Computed values

polar orthorhombic (Pca21) HfO2 with La on 6.25% of the cation sites and Ta on 6.25% of the cation sites, ε = -2% (biaxial), (001) film, Hf28La2Ta2O64 SQS supercell, uniform P reversal, spacer and polar layers trading places by r2SCAN+rVV10 (remark: not checked against measurements) => barrier height for polarization switching 65.2 meV per formula unit, energy of the switched state relative to the initial state, with the dopant sites unchanged -3.5 meV per formula unit, switched charge density along c divided by two (P_s) 58.1 μC/cm²
wz-Al0.67Sc0.33N alloyed with As at an anion fraction of 4.17%, stress-free, single Al32Sc16N46As2 special quasirandom structure, collective polarization reversal through the hexagonal-BN-like intermediate by GGA-PBEsol (remark: not checked against measurements) => barrier height for polarization switching 117.4 meV per formula unit, energy of the switched state relative to the initial state, with the dopant sites unchanged 3.3 meV per formula unit, switched charge density along c divided by two (P_s) 109.2 μC/cm²
polar Pca2₁ phase of HfO2 with 6.25 cat.% Sn, (001) film under 0% biaxial strain, one quasirandom Hf30Sn2O64 supercell, lowest of the unconstrained polarization-reversal paths found, 32 f.u. reversed by r2SCAN+rVV10 (remark: not checked against measurements) => barrier height for polarization switching 39.9 meV per formula unit
Pca2₁ Hf0.75Zr0.25O2 with 6.25% Mg on cation sites, compensated by vacancies on 3.12% of O sites, no applied stress, Hf23Zr7Mg2O62 quasirandom supercell (one configuration), homogeneous reversal via polar-spacer layer interchange by GGA-PBEsol (remark: not checked against measurements) => barrier height for polarization switching 55.9 meV per formula unit, energy of the switched state relative to the initial state, with the dopant sites unchanged 37.8 meV per formula unit, switched charge density along c divided by two (P_s) 46.2 μC/cm²
polar Pca2₁ phase of Hf0.5Zr0.5O2 with 6.25 cat.% Sn, ε = +2% (biaxial), (111) film, Hf15Zr15Sn2O64 SQS supercell, uniform P reversal, spacer and polar layers trading places by r²SCAN (remark: not checked against measurements; another path to the same state is lower) => barrier height for polarization switching 27.9 meV per formula unit
polar Pca2₁ phase of HfO2 with 12.5 cat.% Ce, (001) thin film, in-plane biaxial strain +2%, one Hf28Ce4O64 quasirandom supercell, homogeneous ferroelectric switching with the path passing through the tetragonal polymorph by HSE06 on r2SCAN+rVV10 geometries (remark: not checked against measurements; the tetragonal structure is distorted) => barrier height for polarization switching 39.5 meV per formula unit
polar orthorhombic (Pca21) ZrO2 with Al on 6.25% of the cation sites and W on 3.12% of the cation sites, stress-free, one quasi-random Zr29Al2WO64 cell, lowest unconstrained path found for polarization reversal in 32 formula units by r2SCAN+rVV10 (remark: not checked against measurements) => barrier height for polarization switching 8.8 meV per formula unit
polar Pca2₁ ZrO2 with cation-site Al and anion-site H fractions of 3.12% and 1.56% respectively, no applied stress, Zr31AlO63H quasirandom supercell (one configuration), homogeneous reversal via polar-spacer layer interchange by LDA (remark: not checked against measurements) => barrier height for polarization switching 38.5 meV per formula unit, energy of the switched state relative to the initial state, with the dopant sites unchanged 16.0 meV per formula unit, switched charge density along c divided by two (P_s) 53.6 μC/cm²
(Li, P)-codoped w-AlN with Li on 4.17% and P on 4.17% of cation sites, no applied stress, one quasirandom Al44Li2P2N48 supercell, lowest-energy route found for polarity inversion of 48 f.u., path unconstrained by r2SCAN+rVV10 (remark: not checked against measurements) => barrier height for polarization switching 86.2 meV per formula unit
Pca2₁ ZrO2 with 6.25% La on cation sites, compensated by vacancies on 1.56% of O sites, Zr30La2O63 SQS (one configuration), (001) film strained biaxially by +1%, collective polarization reversal, anions crossing the cation planes, Pbcm-mediated by GGA-PBEsol (remark: not checked against measurements) => barrier height for polarization switching 132.2 meV per formula unit, energy of the switched state relative to the initial state, with the dopant sites unchanged 4.9 meV per formula unit, switched charge density along c divided by two (P_s) 67.0 μC/cm²
wurtzite GaN with Li on 16.7% of the cation sites and Ta on 16.7% of the cation sites, stress-free, one quasi-random Ga32Li8Ta8N48 cell, lowest unconstrained path found for polarization reversal in 48 formula units by r2SCAN+rVV10 (remark: not checked against measurements) => barrier height for polarization switching 66.5 meV per formula unit
Pca2₁ ZrO2 with 6.25% Ga on cation sites, compensated by vacancies on 1.56% of O sites, Zr30Ga2O63 SQS (one configuration), (111) film strained biaxially by +2%, collective polarization reversal, anions crossing the cation planes, Pbcm-mediated by HSE06 on r2SCAN+rVV10 geometries (remark: not checked against measurements) => barrier height for polarization switching 178.2 meV per formula unit
Pca2₁ Hf0.5Zr0.5O2 with 12.5% Y on cation sites, compensated by vacancies on 3.12% of O sites, ε = +2% (biaxial), (001) film, Hf14Zr14Y4O62 SQS supercell, uniform P reversal, spacer and polar layers trading places by HSE06 on r2SCAN+rVV10 geometries (remark: not checked against measurements) => barrier height for polarization switching 32.3 meV per formula unit
oxygen-doped wurtzite Al0.75Sc0.25N (6.25% of the anion sites) with 2.08% compensating cation vacancies, (0001) film, 0% biaxial strain, Al35Sc12N45O3 SQS cell, homogeneous polarization switching via the h-BN-like structure by r2SCAN+rVV10 (remark: not checked against measurements) => barrier height for polarization switching 283.0 meV per formula unit, energy of the switched state relative to the initial state, with the dopant sites unchanged 10.7 meV per formula unit
Pca2₁ Hf0.5Zr0.5O2 with 6.25% Lu on cation sites, compensated by vacancies on 1.56% of O sites, (111) film under 0% biaxial strain, one quasirandom Hf15Zr15Lu2O63 supercell, lowest of the unconstrained polarization-reversal paths found, 32 f.u. reversed by LDA (remark: not checked against measurements; its saddle is one of uniform reversal) => barrier height for polarization switching 36.8 meV per formula unit
polar orthorhombic (Pca21) HfO2 with Ca on 6.25% of the cation sites and Ta on 12.5% of the cation sites, stress-free, one Hf26Ta4Ca2O64 SQS, homogeneous ferroelectric reversal, oxygen shifting across the cation planes via the Pbcm phase by LDA (remark: not checked against measurements) => barrier height for polarization switching 152.8 meV per formula unit, energy of the switched state relative to the initial state, with the dopant sites unchanged 2.6 meV per formula unit, switched charge density along c divided by two (P_s) 68.0 μC/cm²
Y-doped wurtzite AlN with Y on 33.3% of cation sites, (0001) film under -3% biaxial strain, one quasirandom Al32Y16N48 supercell, lowest of the unconstrained polarization-reversal paths found, 48 f.u. reversed by r²SCAN (remark: not checked against measurements; the path passes a structure below both polar states) => barrier height for polarization switching 14.1 meV per formula unit
wurtzite GaN with Cr on 16.7% of the cation sites, stress-free, one quasi-random Ga40Cr8N48 cell, lowest unconstrained path found for polarization reversal in 48 formula units by GGA-PBEsol (remark: not checked against measurements) => barrier height for polarization switching 109.2 meV per formula unit
wurtzite GaN with Li on 16.7% of the cation sites and Nb on 16.7% of the cation sites, stress-free, one quasi-random Ga32Li8Nb8N48 cell, uniform polarization reversal through the layered hexagonal structure by HSE06 on r2SCAN+rVV10 geometries (remark: not checked against measurements; a structure has almost no gap, so the k-mesh may be too coarse) => barrier height for polarization switching 179.3 meV per formula unit
polar Pca2₁ phase of ZrO2 with 12.5 cat.% Ti, ε = +2% (biaxial), (001) film, Zr28Ti4O64 SQS supercell, uniform P reversal, spacer and polar layers trading places by r2SCAN+rVV10 (remark: not checked against measurements; the path passes a structure below both polar states) => barrier height for polarization switching 0.8 meV per formula unit
polar orthorhombic (Pca21) Hf0.5Zr0.5O2 with Ba on 3.12% of the cation sites and W on 3.12% of the cation sites, stress-free, one Hf15Zr15BaWO64 SQS, homogeneous ferroelectric reversal, oxygen shifting across the cation planes via the Pbcm phase by r2SCAN+rVV10 (remark: not checked against measurements) => barrier height for polarization switching 133.2 meV per formula unit, energy of the switched state relative to the initial state, with the dopant sites unchanged 1.9 meV per formula unit, switched charge density along c divided by two (P_s) 67.3 μC/cm²
wurtzite BeO with Zn on 25% of the cation sites, stress-free, one quasi-random Be36Zn12O48 cell, uniform polarization reversal through the layered hexagonal structure by HSE06 on r2SCAN+rVV10 geometries (remark: not checked against measurements) => barrier height for polarization switching 237.6 meV per formula unit
wurtzite ZnO with Al on 8.33% of the cation sites and compensating vacancies on 4.17% of the cation sites, stress-free, one quasi-random Zn42Al4O48 cell, uniform polarization reversal through the layered hexagonal structure by r2SCAN+rVV10 (remark: not checked against measurements) => barrier height for polarization switching 82.5 meV per formula unit, energy of the switched state relative to the initial state, with the dopant sites unchanged 0.1 meV per formula unit
wurtzite AlN:Mg,Zr (25 cation% Mg, 25 cation% Zr, substituted only in every second basal plane), stress-free Al24Mg12Zr12N48 supercell, coherent polarization reversal via the layered hexagonal structure by HSE06 on r2SCAN+rVV10 geometries (remark: not checked against measurements) => barrier height for polarization switching 57.3 meV per formula unit
Pca2₁ HfO2 with 12.5% Y on cation sites, compensated by vacancies on 3.12% of O sites, Hf28Y4O62 SQS (one configuration), (111) film strained biaxially by -2%, collective polarization reversal, anions crossing the cation planes, Pbcm-mediated by GGA-PBEsol (remark: not checked against measurements) => barrier height for polarization switching 174.2 meV per formula unit, energy of the switched state relative to the initial state, with the dopant sites unchanged 22.0 meV per formula unit, switched charge density along c divided by two (P_s) 75.0 μC/cm²
polar orthorhombic (Pca21) ZrO2 with Er on 6.25% of the cation sites and compensating vacancies on 1.56% of the O sites, (001) film at -2% biaxial strain, one quasi-random Zr30Er2O63 cell, uniform polarization reversal through the tetragonal structure by GGA-PBEsol (remark: not checked against measurements) => barrier height for polarization switching 29.5 meV per formula unit, energy of the switched state relative to the initial state, with the dopant sites unchanged 13.5 meV per formula unit, switched charge density along c divided by two (P_s) 54.4 μC/cm²
(Ca, Sn)-codoped w-AlN with Ca on 16.7% and Sn on 16.7% of cation sites, no applied stress, one quasirandom Al32Ca8Sn8N48 supercell, lowest-energy route found for polarity inversion of 48 f.u., path unconstrained by HSE06 on r2SCAN+rVV10 geometries (remark: not checked against measurements) => barrier height for polarization switching 59.8 meV per formula unit
Pca2₁ ZrO2 with 6.25% Ca on cation sites, compensated by vacancies on 3.12% of O sites, Zr30Ca2O62 SQS (one configuration), (001) film strained biaxially by 0%, collective polarization reversal, anions crossing the cation planes, Pbcm-mediated by r2SCAN+rVV10 (remark: not checked against measurements; the polar phase is strongly distorted) => barrier height for polarization switching 161.8 meV per formula unit, energy of the switched state relative to the initial state, with the dopant sites unchanged 10.8 meV per formula unit, switched charge density along c divided by two (P_s) 78.0 μC/cm²
(Mg, Ge)-codoped w-GaN with Mg on 25% and Ge on 25% of cation sites, stress-free, single Ga24Mg12Ge12N48 special quasirandom structure, collective polarization reversal through the hexagonal-BN-like intermediate by r2SCAN+rVV10 (remark: not checked against measurements) => barrier height for polarization switching 376.8 meV per formula unit, energy of the switched state relative to the initial state, with the dopant sites unchanged 15.9 meV per formula unit, switched charge density along c divided by two (P_s) 130.1 μC/cm²
Pca2₁ HfO2 with 3.12% Be on cation sites, compensated by vacancies on 1.56% of O sites, ε = -2% (biaxial), (001) film, Hf31BeO63 SQS supercell, uniform P reversal, spacer and polar layers trading places by GGA-PBEsol (remark: not checked against measurements) => barrier height for polarization switching 56.4 meV per formula unit, energy of the switched state relative to the initial state, with the dopant sites unchanged -10.7 meV per formula unit, switched charge density along c divided by two (P_s) 53.2 μC/cm²
(Mg, Si)-codoped w-AlN with Mg on 8.33% and Si on 8.33% of cation sites, (0001) film under +2% biaxial strain, one quasirandom Al40Mg4Si4N48 supercell, lowest of the unconstrained polarization-reversal paths found, 48 f.u. reversed by LDA (remark: not checked against measurements) => barrier height for polarization switching 76.7 meV per formula unit
polar orthorhombic (Pca21) ZrO2 with Sc on 12.5% of the cation sites and W on 6.25% of the cation sites, no applied stress, Zr26Sc4W2O64 quasirandom supercell (one configuration), homogeneous reversal via polar-spacer layer interchange by r²SCAN (remark: not checked against measurements; another path to the same state is lower) => barrier height for polarization switching 38.7 meV per formula unit